Calculated properties

Q: What does r²SCAN give for a pair made of an interstitial hydrogen atom and an interstitial oxygen atom in silicon (charge +1, Cs symmetry, local vibrational mode: the 3rd highest of 4, shared by the defect's O and H)?
A: The harm. freq. is 1044 1/cm, the harmonic vibrational frequency (64-site supercell, single k-point) is 1038 1/cm, the harmonic frequency ω with the defect oxygen atom labeled as ¹⁸O instead of ¹⁶O is 1005 1/cm and the harmonic frequency with one ²⁸Si atom 1.58 Å from the defect's H replaced by ³⁰Si is 1038 1/cm.

Q: What does HSE06 give for a phosphorus substitutional on boron in boron nitride (F-43m) (neutral) (remark: from a small supercell, whose images affect the defect strongly)?
A: The minimum principal value of the onsite force-constant tensor Φ_ii of the phosphorus atom is 37.1 eV/Å², the P self-force constant in the principal direction of intermediate stiffness is 55.7 eV/Å² and the largest eigenvalue of the on-site force-constant matrix of P is 59.6 eV/Å².

Task: estimate the scalar-relativistic CCSD(T) result for a free pair of neutral silicon and copper atoms (lowest electronic state found, classical scattering by the repulsive part of the potential, by centre-of-mass energy) (remark: not checked against measurements).
Answer: MTCS at 100 eV 2.85 Å², MTCS at 300 eV 1.75 Å², MTCS at 1000 eV 0.879 Å² and MTCS at 3000 eV 0.408 Å²

Task: estimate the r2SCAN on HSE06 geometries result for an oxygen–silicon divacancy in sinoite (disilicon dinitride oxide) (charge -3, spin 1/2, about C1 symmetry, nucleus: N with 3 Si at 1.72 to 1.74 Å, 1.74 Å from the atom with the most spin) (remark: in a test radical the isotropic part was over 25% off the all-electron value).
Answer: a_iso(¹⁴N) 25.0 MHz and ¹⁴N dipolar HFCC A_dip (A∥ = A_iso + 2A_dip) 3.27 MHz